{"formula": "cleavage of the Si–O bond by HF in water for the SiF3-OGe(OH)3 cluster model of oxidized SiGe", "case": "3 additional explicit water molecules, 1 M etchant, associative mechanism", "xc": "ωB97M-V/SMD//B3LYP-D4", "remark": "this method missed its lab check; the change with temperature is unreliable", "overall free-energy barrier ΔG‡ (80 °C, largest climb from the reactants or any earlier minimum) [kJ/mol]": 44.0, "decadic logarithm of the Eyring–Polanyi rate per bond in s⁻¹ at 80 °C with etchant at 1 mol dm⁻³": 6.4}
{"formula": "aqueous oxidation of the Si-H bond of Si(SiH3)(PH2)(OH)-H (a cluster model of silicon with phosphorus) by peracetic acid", "case": "microsolvated by 3 additional H2O, c(etchant) = 1 mol/L, oxidation in multiple steps", "xc": "ωB97M-V/SMD//B3LYP-D4", "remark": "this method missed its lab check; the change with temperature is unreliable", "overall free-energy barrier ΔG‡ (80 °C, largest climb from the reactants or any earlier minimum) [kJ/mol]": 128.2, "decadic logarithm of the Eyring–Polanyi rate per bond in s⁻¹ at 80 °C with etchant at 1 mol dm⁻³": -6.1}